Calculated properties

crystal	symmetry	functional	result
orthorhombic CsMnSbSe₃	Cmc2₁, orthorhombic	r²SCAN+rVV10	average net Bader charge per Cs atom 0.80 e; average net Bader charge per Mn atom 1.06 e; average net Bader charge per Sb atom 1.03 e; average net Bader charge per Se atom -0.96 e
monoclinic Tl₃AcBi₂Te₆	C2/m, monoclinic	r²SCAN+rVV10	average net Bader charge per Tl atom 0.46 e; average net Bader charge per Bi atom 0.84 e; average net Bader charge per Ac atom 1.89 e; average net Bader charge per Te atom -0.82 e
tetragonal CaInTe₂	P4/mmm, tetragonal	r²SCAN+rVV10	average net Bader charge per Ca atom 1.47 e; average net Bader charge per In atom 0.67 e; average net Bader charge per Te atom -1.07 e
triclinic AuSeO₄	P1̄, triclinic	r²SCAN+rVV10	average net Bader charge per Au atom 0.99 e; average net Bader charge per Se atom 2.86 e; average net Bader charge per O atom -0.96 e
LaScGe	P4/nmm	r²SCAN	average net Bader charge per La atom 1.13 e; average net Bader charge per Sc atom 1.22 e; average net Bader charge per Ge atom -2.35 e
monoclinic La₂RhSi₂	C2/m, monoclinic	r²SCAN	average net Bader charge per La atom 1.44 e; average net Bader charge per Rh atom -1.23 e; average net Bader charge per Si atom -0.83 e
cubic GdYbAg₂	Fm3̄m, cubic	r²SCAN	average net Bader charge per Gd atom 1.39 e; average net Bader charge per Yb atom 1.29 e; average net Bader charge per Ag atom -1.34 e
MgHfZn2	P4/mmm	r²SCAN	average net Bader charge per Mg atom 1.53 e; average net Bader charge per Hf atom 1.00 e; average net Bader charge per Zn atom -1.27 e